DFT results

Crystal & Space group & System & Functional & Remark & Result \\
\hline
monoclinic LiLa2RuO6(010) surface & P21/c, monoclinic & 11.6 Å thick & GGA-PBE & not the ground state & largest spin moment on one atom 1.457 μB \\
monoclinic Al3InO6 & Cm, monoclinic & - & SevenNet-l3i5 (machine-learned potential) & - & transverse speed of sound in a polycrystal 4.042 km/s; elastic Debye temperature 606.8 K \\
rock-salt SnTe & Fm-3m & (110) surface, 13.6 Å film & HSE06@PBE & - & ionization potential 4.63 eV \\
YInSSe2 & - & atomically thin sheet & GGA-PBEsol & doubtful & electron affinity 5.30 eV \\
cubic HfZr3C4 & Pm-3m, cubic & - & PBE+rVV10L & - & volume 12.9 Å³ per atom \\
ZrTa2C3 & Immm & (001) surface, 9.6 Å film & GGA-PBE & - & mean distance to the nearest neighbour 2.215 Å; distance between the film's outermost nuclei 8.146 Å; shortest distance between two atoms 2.126 Å \\
cubic GaSb(001) surface & Pa-3, cubic & 3.8 Å thick & GGA-PBE & - & surface energy 0.24 J/m² \\
rhombohedral Pd4Sb4TeSe3 & R3, rhombohedral & - & GGA-PBEsol & - & energy of formation -0.43 eV per atom \\
CoNiSi4 & C2/m & (001) surface, 19.3 Å film & LDA & doubtful: it includes the strain energy of another functional's geometry & surface energy 2.18 J/m² \\
diamond cubic Si & Fd-3m, cubic & - & rVV10 & - & highest zone-centre vibration of the computed cell 498.9 cm⁻¹ \\
monoclinic Li3AlGa2S6 & C2, monoclinic & atomically thin sheet, 1-layer-thick film & PET-OMat-S+D3(BJ) (machine-learned potential) & - & energy of formation -0.94 eV per atom \\
trigonal GaAl5N6(10-10) surface & P31m, trigonal & 9.4 Å thick & LDA & - & ionization potential 6.14 eV \\
rhombohedral MgS2 & R-3m, rhombohedral & - & vdW-DF-cx & - & calculated band gap 0.99 eV \\
TlBiTe2 & - & thin film exposing the (11-20) face, thickness ≈ 11 Å, Sb substituted for the outermost Bi & GGA-PBE & - & electron affinity 4.24 eV \\
hexagonal Fe2SeTe & P-6m2, hexagonal & - & PET-OMat-S (machine-learned potential) & - & shear modulus (Hill average) 16.38 GPa; Young's modulus (Hill average) 45.04 GPa; elastic constant C11 111.1 GPa; elastic constant C12 76.37 GPa; elastic constant C13 40.07 GPa; elastic constant C33 59.29 GPa \\
rhombohedral In4TeSe2S & R3m, rhombohedral & neutral indium interstitial (In_i), supercell size: 32 atoms & PBE+D3(BJ) & - & largest shift of a host atom 0.531 Å \\